First-principles data

In₄AlGaN₆ (space group No. 8), point defect Nᵢ⁰, 36-atom cell; r2SCAN; total magnetic moment per cell 1.074 μB; largest local magnetic moment (spin contribution) 0.279 μB
Ba₂ZrTiO₆ (space group No. 225), point defect V_O⁰ (site 2 of 3), 30-atom cell; r2SCAN (remark: doubtful: the moment doesn't fit the electron count, so bands are partly filled on this k-mesh); total magnetic moment per cell 0.972 μB; largest local magnetic moment (spin contribution) 0.101 μB
SiGe₅N₈ (space group No. 6), point defect Sb_Ge (site 2 of 5), 20% Sb; PBEsol (remark: doubtful: the moment doesn't fit the electron count, so bands are partly filled on this k-mesh); total magnetic moment per cell 0.864 μB; largest local magnetic moment (spin contribution) 0.258 μB
Li₂AgNbS₄ (space group No. 111), point defect Br_S, 12.5% Br; r2SCAN; total magnetic moment per cell 1 μB; largest local magnetic moment (spin contribution) 0.380 μB
NiPtF₆ (space group No. 148), point defect Hᵢ⁰, 32-atom cell; PBEsol; total magnetic moment per cell 7 μB; largest local magnetic moment (spin contribution) 1.618 μB
Si2N2O (space group Cmc21), C substituting for N, 1 in 16; PBE; total magnetic moment per cell 1 μB; largest local magnetic moment (spin contribution) 0.389 μB
Sc₂GaAlO₆ (space group No. 146), point defect Zr_Sc (site 2 of 2), 1 in 8; PBEsol; total magnetic moment per cell 0.997 μB; largest local magnetic moment (spin contribution) 0.249 μB
InGa3Se2S2 (space group P3m1), neutral S-on-In antisite, 32-atom cell; vdW-DF2; total magnetic moment per cell 1 μB; largest local magnetic moment (spin contribution) 0.497 μB
InAl2N3 (space group P3m1), neutral F interstitial, 36-atom cell; AM05 (remark: doubtful); total magnetic moment per cell 0.016 μB; largest local magnetic moment (spin contribution) 0.004 μB
La₂Zr₂O₇ (space group No. 227), point defect Ce_La, 1 in 8; PBEsol; total magnetic moment per cell 1 μB; largest local magnetic moment (spin contribution) 0.916 μB
AuCrO₂ (space group No. 12), point defect Cr_Au⁰, 32-atom cell; LDA; total magnetic moment per cell 5 μB
α-cristobalite GeO₂, point defect Fᵢ⁰, 24-atom cell; r2SCAN; total magnetic moment per cell 1 μB; largest local magnetic moment (spin contribution) 0.426 μB